formula	case	functional	remark	result
Co_3/(2×1)-O/Mo(110) (θ_O = 0.5 ML, O at 3-fold hollow sites)	lowest form found, including any reaction with the surface	r2SCAN+rVV10	it reacts with the surface, and a lower structure may well be missing	shortest Co-Co distance within the cluster 2.36 Å; shortest distance to a surface O atom 1.86 Å; net Bader charge on the cluster 0.57 e; net Hirshfeld spin moment on the cluster 5.8 μB; adhesion energy against the free cluster frozen in this shape (positive if bound) 6.90 eV
hydroxylated α-cristobalite SiO2(101) (single silanols, 4.9 OH/nm²)	band of the Si-O stretch of OH bonded to Si (mixed with the motion of the slab's own bonds; bend of OH bonded to Si; the higher in wavenumber of 2 such; 8 modes per cell) at the reacting site before the step O-MoOCl3* + H → O-MoOCl2* + HCl (earlier: MoOCl4 binds at O-H and loses Cl as HCl), 1.6 nm² cell	rev-vdW-DF2	-	mean length of the stretching bonds 1.638 Å